First-principles data

When the reaction O-H* + RuO4 → O-RuO3(OH)* on rutile SnO₂(110) terminated by 4.7 terminal and 4.7 bridging OH groups per nm² (1.29 nm² slab cell, gas phase at 10 Pa) is calculated with transition-state theory on r2SCAN+rVV10 (remark: this method missed its lab check on sticking probabilities; includes a surface proton's move; sensitive to the slab's thickness; the product is barely a minimum), the log k_b (base 10, backward reaction, s⁻¹) at 250 °C is 12.8. When the reaction RuO4 → RuO3* + O* at a full inhibitor layer of octylphosphonic acid (bound by OctPO3H2 → PC8H18O3* + ½ H2; 5.7 per nm²), less one molecule per cell, on bare Ru(0001) surface (1.57 nm² slab cell, gas phase at 10 Pa) is calculated with transition-state theory on optB88-vdW//r2SCAN+rVV10 (remark: not checked against measurements; a structure isn't fully relaxed; from a constrained structure, not a true saddle; other bonds change too; the reference layer relaxed to a lower form; the top may be a constrained point on the way into the layer; with estimated vibrations), the log k_b (base 10, backward reaction, s⁻¹) at 250 °C is -2.1 and the log10 of the reactive uptake coefficient at 250 °C is 0.0. When the reaction C7H5O2* → C7H5O* + O* at a full inhibitor layer of benzoic acid (bound by PhCOOH → C7H5O2* + ½ H2; 5.4 per nm²) on bare Cu(111) surface (lateral cell area: 1.48 nm²) is calculated with transition-state theory on r2SCAN+rVV10 (remark: this method missed its lab check on layers' densities and losses; other bonds change too; the products may lie far above their lowest places; with estimated vibrations), the log k_b (base 10, backward reaction, s⁻¹) at 250 °C is 9.6. We ran transition-state theory on HSE06-D3(BJ)//r2SCAN+rVV10 on the reaction Ru(tmm)(CO)3 → RuC7H6O3* (in which its C bonds to the surface's O; Ru(tmm)(CO)3 = tricarbonyl(trimethylenemethane)ruthenium) on bare amorphous HfO2 (1.19 nm² cell, gas at 10 Pa) (remark: r2SCAN+rVV10 missed its lab check on sticking probabilities; one patch of a glass that a learned potential made) and found that its log k_b (base 10, backward reaction, s⁻¹) at 250 °C is 6.7.